With DFT (r2SCAN), we obtain for the (010) Pd5Zr surface (Cmmm) (terminated by 2 Pd, with ZrPd beneath) a WF of 4.63 eV.